Simulation summary

At the rev-vdW-DF2 level, Ir(cod)Cp adsorbed on Ir(100) (cod: 1,5-cyclooctadiene) shows a zero-point energy change on adsorption of -0.07 eV, a net Bader charge on the adsorbate of 0.16 e, a work function change on adsorption (one adsorbate per 1.86 nm²) of -1.55 eV and a highest harmonic wavenumber of the adsorbate of 3111 cm-1.
According to rev-vdW-DF2, SiF3N(CH3)2 adsorbed on the Co/Si-terminated CoSi2(110) surface has a zero-point energy change on adsorption of 0.04 eV, a net Bader charge on the adsorbate of -0.01 e, a work function change on adsorption (one adsorbate per 1.21 nm²) of -0.52 eV and a highest harmonic wavenumber of the adsorbate of 3030 cm-1.
According to rev-vdW-DF2, SiCl3N(C(CH3)(NCH(CH3)2))(CH(CH3)2) adsorbed on Ni/Si-terminated NiSi(010) (axes b < a < c) (remark: a lower, chelated state may have been missed) has a zero-point energy change on adsorption of -0.04 eV, a net Bader charge on the adsorbate of -1.28 e, a work function change on adsorption (one adsorbate per 1.73 nm²) of -0.31 eV and a highest harmonic wavenumber of the adsorbate of 3057 cm-1.
According to rev-vdW-DF2, Si(CH3)3(N(C(CH3)(NCH3))(CH3))/Ni(111) has a zero-point energy change on adsorption of 0.01 eV, a net Bader charge on the adsorbate of -0.33 e, a work function change on adsorption (one adsorbate per 1.32 nm²) of -1.32 eV and a highest harmonic wavenumber of the adsorbate of 3038 cm-1.
At the rev-vdW-DF2 level, SiF4* on Pt(111) shows a zero-point energy change on adsorption of 0.02 eV, a net Bader charge on the adsorbate of -0.04 e, a work function change on adsorption (one adsorbate per 1.29 nm²) of -0.06 eV and a highest harmonic wavenumber of the adsorbate of 983 cm-1.
According to rev-vdW-DF2, surface-bound MoOBr on silicon-terminated Mo5Si3(110) has a zero-point energy change on adsorption of 0.03 eV, a net Bader charge on the adsorbate of -1.06 e, a work function change on adsorption (one adsorbate per 1.01 nm²) of -0.25 eV and a highest harmonic wavenumber of the adsorbate of 461 cm-1.
At the rev-vdW-DF2 level, CH3N(CH3)CH2CHCH2 adsorbed on Al-terminated Ni2Al3(10-11) shows a zero-point energy change on adsorption of 0.05 eV, a net Bader charge on the adsorbate of -1.51 e, a work function change on adsorption (one adsorbate per 1.21 nm²) of -0.57 eV and a highest harmonic wavenumber of the adsorbate of 3035 cm-1.
According to rev-vdW-DF2, AlH(CH3)Cl adsorbed on η2-CuAl(001) terminated by Al and Cu (axes b < c < a) has a zero-point energy change on adsorption of 0.05 eV, a net Bader charge on the adsorbate of -0.45 e, a work function change on adsorption (one adsorbate per 1.23 nm²) of 0.11 eV and a highest harmonic wavenumber of the adsorbate of 3019 cm-1.